DFT results

Task: estimate the MS2 result for C15 HfZn2 (Fd-3m).
Answer: spin moment per Hf atom 0.38 μ_B

Task: estimate the vdW-DF2 result for C15 HfCo2 (Fd-3m, no. 227).
Answer: spin moment per Hf atom 0.12 μ_B and spin moment per Co atom 0.72 μ_B

Q: What does hybrid DFT (HSE06) give for CsCl-type HfCo?
A: The spin moment per Hf atom is 0.32 μ_B and the spin moment per Co atom is 1.74 μ_B.

Q: What does optB86b-vdW give for C14 HfMn2?
A: The spin moment per Hf atom is 0.08 μ_B and the spin moment per Mn atom is 0.96 μ_B.